Calculated properties

formula, case, functional, remark, new N–Li bond length in the product [Å]
LiF (100) surface, "ligand transfer F* + B(NMe2)3 → NMe2* + BF(NMe2)2, which hands NMe2 to a top Li atom (originally bonded to 5 F), A = 1.18 nm² per surface cell", r2SCAN+rVV10, a surface atom is also pulled from its site; the product has a lower form, 1.90